Simulation summary

HfMn2P2 [I4/mmm], (100) surface, 3.8 Å film / DFT-HSE06 (remark: doubtful: it includes the strain energy of another functional's geometry) / surface energy: 0.04 J m⁻²
Ni1 Sc3 Zn2 (010) [Cmmm], 13.7 Å thick / MACE-MPA-0 (machine-learned potential) / surface energy: 1.21 J m⁻²
Rh1 Sc2 Zn1 (110) [P4/mmm], 4.6 Å thick / PET-OMat-S (machine-learned potential) / surface energy: 1.19 J m⁻²
Hg1 I2 Mg1 (11-20) [R-3m], 6.1 Å thick / DFT-HSE06 / surface energy: 0.11 J m⁻²
Pd2 Pt1 Sn2 (100) [Cmc2$_{1}$], 4.3 Å thick / DFT-r2SCAN / surface energy: 1.11 J m⁻²
Al1 F5 V1 (001) [Immm], 11.3 Å thick / DFT-HSE06 / surface energy: 0.96 J m⁻²
Cs3 K2 Rb1 Sb2 (11-20) [P3m1], 15.4 Å thick / DFT-HSE06 (remark: doubtful: it includes the strain energy of another functional's geometry) / surface energy: 0.22 J m⁻²
Cu1 O1 Se1 Y1 (100) [P4/nmm], 9.6 Å thick / WC (remark: doubtful: it includes the strain energy of another functional's geometry) / surface energy: 1.11 J m⁻²
RhGa4 [P-421c], (001) surface, 13.0 Å film / DFT-PBEsol / surface energy: 1.21 J m⁻²
BaZn2AlGe [I4mm], (100) surface, 13.3 Å film / HISS+SOC (remark: doubtful: it includes the strain energy of another functional's geometry) / surface energy: 0.81 J m⁻²
Zr4NiZn3 [P4/mmm], (110) surface, 4.6 Å film / DFT-r2SCAN / surface energy: 1.72 J m⁻²
RuAl2 [Fddd], (100) surface, 8.2 Å film / SevenNet-l3i5 (machine-learned potential) / surface energy: 1.88 J m⁻²